Computed values

LAK on r²SCAN geometries predicts that an O atom (bonded to 1 In and 2 Ga; 3.98 Å from the defect) at interstitial H (charge -1; as a hydroxyl; nearest metals Ga at 2.4 Å, Ga at 2.5 Å, Ga at 2.5 Å, Ga at 2.8 Å and In at 2.9 Å) in In-Ga-O in the amorphous phase (In:Ga at. ratio 1:1) (remark: such values missed their lab check; a learned potential made the glass; it may ionize in a larger cell; metals trap two of the electrons, and in HSE06 such forms are almost never as stable as charge +1; includes a lasting rearrangement of the glass) has an oxygen-17 quadrupolar coupling C_Q of 2.69 MHz. r²SCAN+rVV10 gives an unsupported (111) nanosheet comprising 5 cationic layers of m-Hf0.5Zr0.5O2 (P21/c) (alternating Hf and Zr planes, 1 × (2 N substituted for 3 O) per 49 Å² cell on each surface) (remark: not checked against measurements) an avg. cation Bader charge, cation layer no. 1 from higher-vacuum-level surface of 2.54 e, an avg. cation Bader charge, cation layer no. 2 from higher-vacuum-level surface of 2.62 e, an avg. cation Bader charge, cation layer no. 3 from higher-vacuum-level surface of 2.66 e, an avg. cation Bader charge, cation layer no. 4 from higher-vacuum-level surface of 2.64 e and an avg. cation Bader charge, cation layer no. 5 from higher-vacuum-level surface of 2.53 e. ωB97M-V//ωB97X-D3(BJ) gives gaseous RhOF (name: fluorooxorhodium) (remark: the singlet is spin-contaminated, so the true gap is probably about twice this) an electronic energy of the singlet state with respect to the triplet state of 0.29 eV. r²SCAN on HSE06 geometries gives a vacancy on the aluminum sublattice in theta-aluminium oxide (charge +2, spin 3/2, on the Al site with 4 O at a mean 1.77 Å, about C1 symmetry, nucleus: O with 3 Al at 1.79 to 1.93 Å, 4.73 Å from the atom with the most spin) (remark: a lower, rearranged state exists; the state is in doubt; the ground state is unsure) a nuclear quadrupole coupling constant of ¹⁷O of -5.59 MHz and a spin density integrated over the atom's Voronoi cell of 0.422 electrons. scalar-relativistic LDA predicts that an isolated pair of neutral Be and Lu atoms (lowest electronic state found, head-on collision, by centre-of-mass energy) (remark: not checked against measurements) has a closest-approach distance at 1000 eV of 0.381 Å and a closest-approach distance at 3000 eV of 0.2442 Å. a mean-field microkinetic model on optB88-vdW//rev-vdW-DF2 (worse than guessing on published processes) predicts that AB-type thermal ALD of PtSi (A = Pt(CH2CHCH2)2, B = SiH4) on Si-terminated PtSi(011) (cell axes b < a < c) (doses: 10 Pa for 2 s then 100 Pa for 10 s, with 5 s purges) (remark: this model missed its lab check; growth from the precursor alone may be false; the model has no sink for the precursor's carbon, so any that stays limits growth; saturation is unsure, as dense layers rebuild the surface; self-limited growth, off the film's composition) has a net Pt growth per cycle at 100 °C of 0.27 atoms/nm² and a net Si growth per cycle at 100 °C of 0.17 atoms/nm². r2SCAN gives a hydrogen interstitial defect adjacent to a hydrogen interstitial defect in monoclinic hafnium dioxide [P21/c] (M_tot = 1 μ_B at q = +1, M_tot = 0 μ_B at q = 0, metastable state at q = +1) (remark: one charge is never the lowest (negative U); one vibration describes it poorly; such barriers missed their lab check, and real ones can be far lower) a classical barrier for electron capture at charge state +1 (configuration-coordinate diagram) of 0.04 eV. r²SCAN+rVV10 gives the reaction N-H* + MoOF4 → N-MoOF3* + HF on β-Si3N4(0001) slab carrying 6.0 OH and 6.0 NH surface groups per nm² (1.50 nm² supercell) (remark: the slab has a lower form) a QTAIM charge of the reacting N atom at the transition state of -2.14 e, a QTAIM charge of the reacting H atom at the transition state of 0.68 e, a QTAIM charge of the reacting Mo atom at the transition state of 2.90 e and a QTAIM charge of the reacting F atom at the transition state of -0.77 e. HSE06 ΔSCF on r²SCAN+rVV10 geometries predicts that a Cl atom (in C2H5Cl3Ta; bonded to Ta; accepting an H bond from O; one of 3 alike) of the adsorbed product of the step O-TaCl4* + BEt3 → O-TaEtCl3* + BEt2Cl (earlier: TaCl5 binds at O-H and loses Cl as HCl) on (101) face of alpha-cristobalite SiO2 carrying 4.9 hydroxyls per square nanometre as single silanols (coverage = 0.61/nm2) (remark: not checked against measurements; the product may have lower forms) has a Cl 2p3/2 BE shift (ref. average of the inequivalent Ta-bonded Cl atoms in TaCl5 gas) of -1.04 eV. a collision-limit estimate on ωB97M(2)//PBE0-D3(BJ) with Lindemann falloff gives the gas-phase reaction Al(MeCp) → Al + MeCp (remark: not checked against measurements) a decadic logarithm of the maximum rate coefficient in s⁻¹ at 300 °C in 100 Pa of N2 of -18.4. RPBE + dilute-defect thermodynamics predicts that antisite rhodium on the aluminum sublattice in rhodium aluminide [Pm-3m] (remark: not checked against measurements) has a low-temperature effective formation energy at exact stoichiometry of 2.30 eV. HISS predicts that a vacant O site near the interface of the HfO2/SiO2 stack on the (110) face of Si (1.2 Å into the amorphous SiO2 from interface 1, the upper (110) face of Si against SiO2, total charge 0, reaction: Si-Si + H2 → Si-H + H-Si) (remark: one path at one site in one model; not checked against measurements) has an activation energy of the forward reaction of 1.45 eV, a barrier height for the reverse reaction of 2.95 eV and an energy of the final state relative to the initial state of -1.50 eV. RPBE//r²SCAN+rVV10 predicts that the etch step (*Si)Si(OH)3 + H2O(g) + H2O(g) → *SiH + H2O(g) + Si(OH)4(g) (H2O breaking the last Si-Si back bond, with a second H2O as the proton's relay; once the site has reacted with 2 H2O) on Si0.5Ge0.5(100)-(2×1), with one H on each dimer atom (at the Si that starts bonded to O at 1.63, O at 1.64, O at 1.65 and Si at 2.36 Å, whose 2.36 Å bond breaks, 1.22 nm² cell) (remark: r2SCAN+rVV10 missed its lab check on barriers; may include the relief of strain in an etched pit; one random arrangement of the alloy) has an E(TS) − E(adsorbed products) of 2.07 eV. HSE06 gives V_O–2F complex near the interface of a-HfO2 on a-In2O3 (a-In2O3 side of interface 1, d = 0.6 Å) (remark: one site in one model) a total spin moment in charge state 0 of 0.00 Bohr magnetons. RPBE gives Au2TiAl [Fm-3m] (remark: the lattice has imaginary phonons at 295 K in one or more functionals) a unit-cell edge length a of 6.508 Å. r²SCAN+rVV10//rev-vdW-DF2 predicts that the reaction MoF6* + B* → MoF5* + BF* on Mo(111) (remark: this method puts whole depositions too far uphill) has an energy change of the surface reaction, each species adsorbed on its own of -2.25 eV. rev-vdW-DF2 predicts that an adlayer of N* on ScSi(010) (Sc/Si termination, c < a < b) (surface cell area 1.16 nm²) (remark: lies above a mixture of thinner and denser layers in rev-vdW-DF2) has a WF at 3.4 per nm² of 3.67 eV, an average net Bader charge on each adsorbate at 3.4 nm^-2 of -1.94 e, a WF at 5.2 per nm² of 4.19 eV and an average net Bader charge on each adsorbate at 5.2 nm^-2 of -1.88 e. r²SCAN+rVV10 gives SiH4 adsorbed on bare Rh(111) (coverage 1.01 per nm², reacted: split into SiH (on Rh) and 3 × H (on Rh), 3 Si-H bonds opened) a shortest adsorbate–surface Si–Rh distance of 2.28 Å and a shortest adsorbate–surface H–Rh distance of 1.77 Å. LAK on r²SCAN geometries gives an O atom (bonded to 4 Zn; 3.11 Å from the defect) at an O vacancy holding two H (charge 0; as two H on metals; the missing O was bonded to 1 Ga and 2 Zn; nearest metals Zn at 1.8 Å, Zn at 1.9 Å, Ga at 2.4 Å, Zn at 3.3 Å and Ga at 3.3 Å) in a-In–Ga–Zn–O with cation ratio In:Ga:Zn = 1:1:4 (remark: such values missed their lab check; a learned potential made the glass; the sign means little, as η is near 1) an oxygen-17 quadrupolar coupling C_Q of -2.21 MHz. r²SCAN+rVV10 gives wurtzite GaN with Be on 8.33% of the cation sites and Ti on 8.33% of the cation sites (stress-free, one quasi-random Ga40Be4Ti4N48 cell) a cell volume per cation of 22.17 Å^3, a ratio of the c to the a lattice parameter of 1.620 and a ū (cell-averaged internal parameter) of 0.3780. HSE06 predicts that In-doped wurtzite Ga0.75Sc0.25N with In on 2.08% of cation sites (unstressed, disorder represented by a single Ga35Sc12InN48 quasirandom cell) (remark: the same calculation in r2SCAN+rVV10 missed its lab check) has an ε∞ (E ⊥ c) of 5.33 and an ε_∞,∥ of 5.47. ωB97M-V//ωB97X-D3(BJ) gives the gas-phase dipolar dissociation e⁻ + Mg(NH2) → Mg⁺ + NH2⁻ + e⁻ (remark: not checked against measurements) a thermodynamic threshold energy at 0 K of 8.75 eV. HSE06 predicts that an As vacancy near the interface of Al2O3 on cation-terminated In0.5Ga0.5As(001) (7.9 Å into the In0.5Ga0.5As from interface 2, the lower cation-terminated (001) face of In0.5Ga0.5As against Al2O3, at a site bonded to 2 Ga + 2 In) (remark: one site in one model) has a total spin moment in charge state +3 of 0.00 Bohr magnetons and a minimum indium–indium separation across the vacancy in the +3 charge state of 5.06 Å. PBEsol gives elemental silicon [Fd-3m] (shear plane (111), shear direction [11-2], constant isotropic confining pressure 8 GPa, all other stresses relaxed, stress and strain zeroed after pressurization) a shear force per unit deformed area at 21% shear strain of 5.21 GPa, a shear force per unit deformed area at 22.8% shear strain of 5.21 GPa, a shear force per unit deformed area at 24.5% shear strain of 5.21 GPa, a shear force per unit deformed area at 26.2% shear strain of 5.15 GPa and a shear force per unit deformed area at 28% shear strain of 4.95 GPa. r2SCAN predicts that Nd-doped wurtzite AlN with Nd on 16.7% of cation sites (single-domain, fully relaxed Al40Nd8N48 supercell, one special quasi-random structure) (remark: not checked against measurements) has a piezoelectric stress constant e33 of 1.27 C m⁻², a piezoelectric stress constant e31 of -0.60 C m⁻², a piezoelectric stress constant e15 of -0.46 C m⁻² and a substrate-clamped piezoelectric coefficient (e31,f) of -1.03 C m⁻². r2SCAN predicts that Sb substituting for Si at the (131) twin boundary in C54 TiSi2 (most stable site, one solute atom per 0.73 nm², with a the shortest axis and c the longest) has a r_min(Sb–Si) measured from the solute of 2.66 Å, a r_min(Sb–Ti) measured from the solute of 2.67 Å, a Bader charge of the antimony solute of -0.47 e and an atomic volume of the Sb solute (Voronoi) of 15.9 Å^3. r²SCAN+rVV10 predicts that the reaction SiH3* → SiH2* + H* (decomposition of an adsorbed fragment; the group's H moves to a surface Ge atom that is bonded to its site, and its Si atom bonds to a surface Ge atom that is bonded to its site) at neighbouring atoms of two dimers in one row (Ge-SiH3 and Ge-H) on Ge(001)-(2×1) with no spectator adsorbates around the reaction site (2.56 nm² surface cell) (remark: this method missed its lab check on barriers; a state with two lone dangling bonds may have a lower, spin-polarized form) has an activation barrier of 0.60 eV and an activation energy for the back reaction of 0.53 eV. HSE06 on r²SCAN geometries gives SiGe (F-43m) with P on 6.25% of the Si sites (1.5×10²¹ cm⁻³) (ordered alloy, periodic array of neutral dopants, at the undoped r2SCAN lattice, no spin-orbit coupling) (remark: not checked against measurements) a free-electron count per dopant of 1 and a calculated band gap of the pristine host of 1.091 eV. r²SCAN molecular dynamics predicts that the recoil ejection of Al from the surface of bare RuAl(110) (kick along the outward normal to the Al atom, which has 6 Al-Ru and 4 Al-Al bonds to the surface and lies 0.01 Å below the highest atom, 1.00 nm² cell at 0 K, one trajectory after a recoil of 7.821 eV) has a local magnetic moment in the atomic spheres of the Al at 7.29 fs of 0.00 Bohr magnetons, a local magnetic moment in the atomic spheres of the Al at 15 fs of 0.00 Bohr magnetons, a local magnetic moment in the atomic spheres of the Al at 22 fs of 0.00 Bohr magnetons, a local magnetic moment in the atomic spheres of the Al at 31.51 fs of 0.00 Bohr magnetons, a local magnetic moment in the atomic spheres of the Al at 42.53 fs of 0.00 Bohr magnetons and a local magnetic moment in the atomic spheres of the Al at 52.99 fs of 0.00 Bohr magnetons. ωB97M-V//ωB97X-D3(BJ) predicts that the reaction RuF⁺(g) → Ru(g) + F⁺(g) (remark: not checked against measurements; unsure, as CCSD(T) disagrees; includes a large, rough spin-orbit shift; an atom's spin-orbit lowering may be too small) has an energy of dissociation at 0 K of 13.67 eV. a collision-limit estimate on ωB97M(2)//PBE0-D3(BJ) gives the gas-phase reaction ZrI(OMe)3 → Zr(OMe)3 + I (remark: not checked against measurements) a log10 k_∞ (s⁻¹), upper bound, 200 °C of -22.3, a log10 k_∞ (s⁻¹), upper bound, 300 °C of -15.3 and a log10 k_∞ (s⁻¹), upper bound, 400 °C of -10.4. harmonic transition-state theory on optB88-vdW//rev-vdW-DF2 predicts that the splitting of surface-bound H2O into adsorbed OH and one hydrogen adatom on the silicon-terminated (112) face of tetragonal MoSi2 precovered with 14.5 oxygen atoms per square nanometer (surface cell area 1.24 nm²) (remark: the same calculation in rev-vdW-DF2 missed its lab check on clean surfaces' barriers; the surface itself rearranges; the layer has a lower arrangement that the search missed; the barrier may be too high, as the path starts above the reactants' lowest state; the layer rearranges into a higher form than its reference, and a lower one may exist; may include a further rebuilding of the surface) has a 200 °C forward rate constant, log10(k/s⁻¹) of -1.2, a 300 °C forward rate constant, log10(k/s⁻¹) of 1.4 and a 400 °C forward rate constant, log10(k/s⁻¹) of 3.2.